Q: What does DFT-PBEsol give for ordered Ba₀.₅Sr₀.₅Cu₂B₂O₆ (space group #97) (remark: not the ground state)?
A: The maximum site-projected spin moment is 0.000 Bohr magnetons.

Task: estimate the r2SCAN+rVV10 result for a neutral Se-on-Te antisite defect (Se_Te) (site 1 of 3) in ordered MoS₀.₂₅SeTe₀.₇₅ (space group #156) (48-atom host supercell, chemical potentials taken from the elemental phases) (remark: doubtful: it includes the strain energy of another functional's geometry).
Answer: ΔE_f -0.84 eV

Task: estimate the DFT-PBEsol result for a (0001)-oriented surface of hafnium(IV) carbide (space group #194) (film 11.6 angstroms in thickness).
Answer: electron affinity χ 3.78 eV

Q: What does DFT-PBE give for MoSiC₂ (space group #186)?
A: The lattice parameter a is 3.114 angstrom, the lattice parameter c is 11.19 angstrom, the crystal density is 5.234 g/cm^3, the average nearest-neighbor distance ⟨d_NN⟩ is 1.940 angstrom and the shortest interatomic distance is 1.886 angstrom.